Formula & Space group & System & Functional & Mean distance from F to its 4 nearest neighbours [Å] & Mean distance from H to its 4 nearest neighbours [Å] \\
\hline
Eu2Li2Te2HF & P21/m & m/n superlattice, m = 2, n = 2 & PBEsol & 2.464 & 2.434 \\